Computed values

1. ZnSiN2 (P3m1), (11-20) surface, 6.1 Å film: PBE0@PBE E_vac − E_CBM 3.38 eV
2. CdCl2-type cobalt chloride, 2D form, 3 layers: rev-vdW-DF2 E_vac − E_CBM 6.28 eV